Compound, Space group, Method, Result
orthorhombic CeAgBiS4, Imma, r2SCAN+rVV10, shear modulus 15.9 GPa; Young modulus 43.8 GPa; lateral contraction ratio ν 0.38; D_calc 5.35 g cm⁻³; modulus of hydrostatic compression 59.5 GPa; universal anisotropic index 0.50
monoclinic BaSr2Mn2Si4O14, C2, r2SCAN+U, elastic constant C44 57.6 GPa; elastic constant C55 59.5 GPa; elastic constant C66 17.6 GPa; elastic constant C15 -2.9 GPa; elastic constant C25 -5.8 GPa; elastic constant C35 -1.0 GPa
rhombohedral MnIn2PaO6, R3, r2SCAN+U, worst-axis resistivity scaling figure of merit ρ0 × λ 98.6 ×10⁻¹⁶ Ω m²; spin polarization of the current -20 %
rhombohedral ordered Rb0.5Na0.5GaCl4, R-3, HSE06 hybrid DFT, calculated energy gap 6.08 eV
tetragonal MnRhPdAl, I-4m2, r2SCAN meta-GGA, mean Mn Bader volume 10.4 Å³; mean Rh Bader volume 20.1 Å³; mean Pd Bader volume 18.9 Å³; mean Al Bader volume 6.6 Å³
triclinic C30H28B2N2O4, P-1, r2SCAN+rVV10, elastic constant C24 0.5 GPa; elastic constant C25 -2.5 GPa; elastic constant C26 -0.8 GPa; elastic constant C34 2.3 GPa; elastic constant C35 0.1 GPa; elastic constant C36 -0.1 GPa
Ba2CrO4, P21/m, r2SCAN+U, magnetic moment per atom 0.00 μ_B/atom
monoclinic CaAuScSe3, P2_1/m, r2SCAN meta-GGA, plasma frequency ωp 0.38 eV; Fermi-surface rms average of vF 2.29 ×10⁵ m/s; ρ·λ 863 ×10⁻¹⁶ Ω m²; minimum plasma frequency 0.17 eV; max. plasma freq. 0.50 eV; figure of merit ρλ along the optimal transport axis 481 ×10⁻¹⁶ Ω m²